Compound & Symmetry & System & Theory & Remark & Result \\
\hline
rutile SnO2 & P42/mnm & Pd on Sn's site, with the pure elements as reservoirs & rev-vdW-DF2 with HSE06 band edges & not checked against measurements & formation energy with the Fermi level at midgap 4.18 eV; q minimizing the formation energy E_f(q) at E_F = E_g/2 above the VBM 0.00 e \\
zinc-blende BP & F-43m & interstitial As, with the pure elements as reservoirs & r2SCAN with HSE06 band edges & a lower state may be missing; not converged with the cell's size; not checked against measurements & formation energy with the Fermi level at midgap 9.41 eV; q minimizing the formation energy E_f(q) at E_F = E_g/2 above the VBM 0.00 e \\
4H-SiC & - & Cu substituting for C (CuC), Wyckoff site 2a, coordination number 4 with Si ligands, mean distance 1.89 Å, each chemical potential equal to the energy per atom of the pure element & rev-vdW-DF2 with HSE06 band edges & not checked against measurements & formation energy with the Fermi level at midgap 6.17 eV; q minimizing the formation energy E_f(q) at E_F = E_g/2 above the VBM 1 e \\
β-Ga2O3 & C2/m & interstitial P, with the pure elements as reservoirs & rev-vdW-DF2 with HSE06 band edges & a lower state may be missing; an unsure finite-size correction; not checked against measurements & formation energy with the Fermi level at midgap 0.33 eV; q minimizing the formation energy E_f(q) at E_F = E_g/2 above the VBM 5 e \\
zincblende GaAs & - & B substituting for Ga (BGa), using elemental reference phases for the atomic chemical potentials & HSE06 hybrid DFT & not checked against measurements & formation energy with the Fermi level at midgap 1.71 eV; q minimizing the formation energy E_f(q) at E_F = E_g/2 above the VBM 0.00 e; formation energy E_f of the defect with charge 0 for a Fermi level at the top of the valence band 1.71 eV \\
orthorhombic Ta₃N₅ & - & Zn interstitial (Znᵢ), using elemental reference phases for the atomic chemical potentials & rev-vdW-DF2 with HSE06 band edges & a lower state may be missing; not checked against measurements & formation energy with the Fermi level at midgap -0.11 eV; q minimizing the formation energy E_f(q) at E_F = E_g/2 above the VBM 2 e \\
InAl7N8 & Cm & Sb on Al's site, an ordered alloy, on the 2a site with 4 N neighbours at a mean 1.91 Å, with the pure elements as reservoirs & HSE06 hybrid DFT & not checked against measurements & formation energy with the Fermi level at midgap 5.56 eV; q minimizing the formation energy E_f(q) at E_F = E_g/2 above the VBM 2 e; formation energy E_f of the defect with charge +2 for a Fermi level at the top of the valence band 1.01 eV; formation energy E_f of the defect with charge +1 for a Fermi level at the top of the valence band 3.77 eV; formation energy E_f of the defect with charge 0 for a Fermi level at the top of the valence band 6.60 eV; formation energy E_f of the defect with charge -1 for a Fermi level at the top of the valence band 11.03 eV \\
ζ-Nb₂O₅ & - & Ta substituting for Nb (TaNb), using elemental reference phases for the atomic chemical potentials & r2SCAN with HSE06 band edges & not checked against measurements & formation energy with the Fermi level at midgap -0.70 eV; q minimizing the formation energy E_f(q) at E_F = E_g/2 above the VBM 0.00 e \\